Computed values

When NbGaF6 (niobium gallium fluoride) (P312) ((0001) biaxial strain, ε = +0.8%) is calculated with PBEsol (remark: doubtful), the volume per atom is 18.8 Å³ per atom.